Simulation summary

formula; space group; case; expt.; method; remark; result
TaWRu; Amm2; -; -; GGA-PBEsol; -; mean atomic volume 15.6 Å3/atom
ordered Ba0.5Ca0.5O2; Cmmm, orthorhombic; -; -; r²SCAN; -; maximum zone-centre phonon frequency ω_max of the modelled cell 939.3 cm⁻¹
NaSbSe2; R3m, rhombohedral; -; -; GGA-PBEsol; -; ΔEf -0.61 eV/atom
AgPt4Ca; F-43m, cubic; -; -; optB88-vdW; -; mean atomic volume 18.2 Å3/atom
CuRuNbTa; P2/m, monoclinic; -; -; MACE-MPA-0 (machine-learned potential); -; "VRH shear modulus G 36.61 GPa; VRH-averaged elastic modulus E 102.8 GPa; νH 0.405; polycrystalline longitudinal sound velocity 4.389 km s⁻¹; speed of sound (shear waves, polycrystal) 1.758 km s⁻¹; Debye temperature ΘD from the average sound velocity 238.4 K"
Cd2YLa; Fm-3m, cubic; -; -; PET-OMat-S (machine-learned potential); -; ΔEf -0.33 eV/atom
Ga4PSb3; P3m1; -; -; r²SCAN; without LO-TO splitting; ω_max(Γ) 343 cm⁻¹
Cd3BeMg2Te6; P3m1, trigonal; -; -; HSE; -; computed smallest valence-to-conduction band gap at the same k-point 1.980 eV
InGa2Al2Sb5; I-4m2; -; -; GGA-PBEsol; -; "lowest optical-branch frequency at the BZ center (negative for an imaginary mode) 36.61 cm⁻¹; κl,avg (300 K) 12.13 W m⁻¹ K⁻¹; lattice contribution to the thermal conductivity normal to the c axis at 300 K 14.17 W m⁻¹ K⁻¹; average κL at 300 K (isotopically pure) 12.25 W m⁻¹ K⁻¹"
Ir5Re; Cmmm, orthorhombic; +3% biaxial strain in the (001) plane, other dimensions held; -; HSEsol; -; "DOS near EF (about ±0.2 eV) 0.597 states/eV per atom; strain energy Es 69.99 meV per atom; mean in-plane normal stress in the tension-positive convention 24.90 GPa"
ZrHfSi; P4/nmm, tetragonal; -; -; N12; -; lowest optical-branch frequency at the BZ center (negative for an imaginary mode) 105.0 cm⁻¹
ilmenite-type NaNbO3; R-3; +2% biaxial strain in the (0001) plane; unstrained NaNbO3 (Pbcm): static permittivity 600 (single crystal); r²SCAN; -; static dielectric constant κ 15.1